DFT results

formula  symmetry  theory  elastic constant C44 [GPa]  Poisson's ratio (Hill average)  longitudinal speed of sound in a polycrystal [km/s]  transverse speed of sound in a polycrystal [km/s]  elastic Debye temperature [K]
tetragonal AlAuTe2  I-42d  DFT (r2SCAN)  27.98  0.334  3.552  1.774  190.7
trigonal Hf2S  P-3m1  PET-MAD-S 1.6 (machine-learned potential)  103.8  0.231  4.509  2.666  328.0